DFT results

copper scandium hafnium nitride CuScHf$_2$N$_4$ (space group Cmmm, no. 65), (021)-oriented surface by r²SCAN => surface energy σ 1.2 J/m2
zinc beryllium oxide ZnBeO$_2$ (space group Pmc2$_1$, no. 26), (130)-oriented surface by r²SCAN => surface energy σ 1.2 J/m2
BeFe$_4$WTiSi (space group I4$_1$md, no. 109), (103)-oriented surface, NM calculation by r²SCAN (remark: may be polar) => surface energy σ 3.4 J/m2
La8PdTa6MoO32 (space group P1), (001) surface by r²SCAN => surface energy σ 1.1 J/m2
Na$_3$SbO (space group Cm, no. 8), (20$\bar{1}$)-oriented surface by r²SCAN+rVV10 => surface energy σ 0.4 J/m2
molybdenum nitride Mo$_5$N$_6$ (space group P6$_3$/mcm, no. 193), (11$\bar{2}$4)-oriented surface by r²SCAN => surface energy σ 2.0 J/m2
Mo$_2$Ta$_3$Mg$_2$Si$_2$N$_{10}$ (space group R3m, no. 160), (0001)-oriented surface by r²SCAN => surface energy σ 0.0 J/m2
Sn$_2$Na$_4$Si$_3$O$_{12}$ (space group R$\bar{3}$c, no. 167), (10$\bar{1}$4)-oriented surface by r²SCAN => surface energy σ 1.1 J/m2
Li-Mg-Ni compound Li$_8$MgNi (space group P4mm, no. 99), (001)-oriented surface by r²SCAN => surface energy σ 0.4 J/m2
Mg-Ni-Pt compound Mg$_3$Ni$_5$Pt (space group R$\bar{3}$m, no. 166), (11$\bar{2}$3)-oriented surface by r²SCAN => surface energy σ 1.9 J/m2
Zn3Ti2O7 (space group Cmc21), (110) surface by r²SCAN => surface energy σ 1.1 J/m2
Bi4Te3S3 (space group R3m), (11-20) surface by r²SCAN+rVV10 => surface energy σ 0.6 J/m2
Mo$_3$Al$_2$MgPbO$_{11}$ (space group P6$_3$mc, no. 186), (0001)-oriented surface by r²SCAN (remark: may be polar) => surface energy σ 1.1 J/m2
TiHf$_3$Si$_4$O$_{16}$ (space group P$\bar{4}$m2, no. 115), (100)-oriented surface by r²SCAN => surface energy σ 1.1 J/m2
Ni-Rh-Zn-Ga compound Ni$_6$RhZn$_3$Ga$_2$ (space group P1, no. 1), (02$\bar{1}$)-oriented surface, NM calculation by r²SCAN => surface energy σ 1.7 J/m2
cubic Laves phase Cr$_2$Ta, (311)-oriented surface, NM calculation by r²SCAN => surface energy σ 3.5 J/m2
iridium palladium silicide Ir$_3$PdSi$_2$ (space group P$\bar{4}$m2, no. 115), (201)-oriented surface by r²SCAN => surface energy σ 2.2 J/m2
mercury vanadium oxide Hg$_3$V$_2$O$_6$ (space group P$\bar{1}$, no. 2), (01$\bar{1}$)-oriented surface by r²SCAN+rVV10 => surface energy σ 0.4 J/m2
BaSb$_2$Te$_4$ (space group Cmcm, no. 63), (111)-oriented surface by r²SCAN+rVV10 => surface energy σ 0.4 J/m2
gallium aluminum telluride GaAlTe$_2$ (space group R3m, no. 160), (01$\bar{1}$8)-oriented surface by r²SCAN+rVV10 (remark: may be polar) => surface energy σ 0.5 J/m2
MnFe4Ga (space group P-1), (100) surface by r²SCAN => surface energy σ 2.0 J/m2
Lu3AlN (space group Pm-3m), (210) surface by r²SCAN => surface energy σ 1.7 J/m2
nickel cobalt tin telluride NiCo$_3$Sn$_6$Te$_6$ (space group P1, no. 1), (100)-oriented surface by r²SCAN => surface energy σ 0.6 J/m2
titanium beryllium silicide TiBeSi (space group P6$_3$/mmc, no. 194), (10$\bar{1}$2)-oriented surface by r²SCAN => surface energy σ 2.0 J/m2